Simulation summary

crystal, symmetry, system, theory, remark, result
elementary step cyclo[CCCH2CH2CHCHCH2CH2]* + O* -> cyclo[CCCH2CH2CHCHCH2CH]* + OH* on the Ru(0001) surface, -, -, optB88-vdW//rev-vdW-DF2, not checked against measurements, ΔEr (each adsorbed species calculated separately) 0.49 eV
InGaZnO4 in a low-density amorphous state at 4.75 g/cm³, -, "O atom (bonded to 1 In and 2 Zn at 1.91 to 2.06 Å), defect-free, melt-quenched sample 5", r2SCAN with semicore states, such values missed their lab check; a learned potential made the glass, C_Q (e²qQ/h) of ¹⁷O 5.31 MHz
adsorbed HF on clean TiC(100), -, "coverage 0.82 per nm², reacted: split into F (on Ti) and H (on C), 1 F-H bond opened", RPBE, the same calculation in r2SCAN+rVV10 missed its lab check; other products may be lower, reactive adsorption energy from the gas (negative if exothermic) -1.23 eV
monoclinic hafnia, P21/c, "As_Hf defect, net magnetization 1 μB (q = -2), 0 μB (q = -3)", HISS, one charge is never the lowest (negative U); the same atoms are lower as another defect; this method missed its lab check, (2-/3-) charge transition level above the VBM 5.87 eV; (2-/3-) charge transition level below the CBM 0.71 eV
rocksalt MgO with 1 Mg replaced by Be in a supercell of 16 formula units, -, "(111) film clamped to the lattice of NbN, space group Cm, pseudocubic axes a ≤ b ≤ c", PBEsol on r2SCAN+rVV10 geometries, this method missed its lab check, high-frequency dielectric constant along a 3.28; relative permittivity at optical frequencies for E ∥ b 3.29; optical dielectric constant along the c axis 3.29
beta-silicon nitride, -, "C_N-O_i complex, charge +1, Cs symmetry, local vibrational mode: the 2nd highest of 2, in a phonon gap", HSE06 at r2SCAN's lattice, "its lab check passed, but had no case like this", harmonic vibrational frequency 811 cm-1
an antiparallel bilayer of HfS2 in AbC AcB stacking, -, "under a vertical pressure of 8 GPa, sites lettered from the bottom, anions in capitals", optB86b-vdW, not checked against measurements, Ev vs. top-surface vacuum level -6.399 eV; vacuum-aligned CBM (top-side vacuum reference) -5.310 eV
"the aqueous conversion of [In(C4H5NO4)(H2O)3]⁺ (octahedral, singlet, ligand bound by 1 amine N and 2 carboxyl O) to [In(C4H6NO4)(OH)(H2O)4]⁺ (octahedral, singlet, ligand bound by 1 carboxyl O, protonated at amine N)", -, "balanced by liquid water; ligand, in any protonation state: L-aspartate", LC-ωPBE-D3(BJ)/SMD//B3LYP-D4 with no outer waters, not checked against measurements, ΔG° at 25 °C 19.4 kJ/mol
OH-terminated amorphous SiO2 (4.1 OH nm⁻²), -, "reaction O-H* + HfCp(OMe)3 → O-Hf(OMe)3* + CpH (HfCp(OMe)3 = (cyclopentadienyl)trimethoxohafnium), slab cell with a surface area of 1.45 nm²", ωB97M-V//r2SCAN+rVV10, not checked against measurements; one patch of a glass that a learned potential made; the reference surface relaxed to a lower form; the slab has a lower form, "ΔEr for forming the adsorbed products from the non-interacting reactants -1.75 eV; reaction energy to the fully separated products, referenced to the separated reactants -0.87 eV; desorption energy of the gaseous by-product 0.88 eV"
the gas-phase dissociative ionization e⁻ + C2H3F → C2H3⁺ + F + 2 e⁻, -, parent molecule: fluoroethylene, PBE0-D3(BJ)//ωB97X-D3(BJ), -, reaction threshold energy from thermochemistry at 0 K 13.94 eV
4H-SiC, P63mc, "B on Si's site next to interstitial C, 4H polytype, charge 0, Cs symmetry, atom: the defect's B, with 3 C as neighbours", r2SCAN, -, largest principal self-force constant with all other atoms frozen 45.9 eV/Å²; second-largest eigenvalue of the single-atom Hessian (all other atoms frozen) 27.3 eV/Å²; minimum principal value of the onsite force-constant tensor Φii (all other atoms clamped) 14.6 eV/Å²
conversion of adsorbed Ti(N(CH3)2)2Cl2 and AlH3 species into adsorbed Ti(N(CH3)2)2Cl and AlH3Cl species on Al3Ti(110) with Al termination, -, -, rev-vdW-DF2, -, "Ti-Cl separation at the saddle point for the dissociating bond 3.40 Å; Cl–Al distance in the transition state, forming bond 2.48 Å; magnitude of the TS imaginary frequency with the slab atoms held fixed 89 cm-1; net Bader charge on the adsorbate in the activated complex -2.80 e; zero-point energy correction to the forward activation energy -0.06 eV"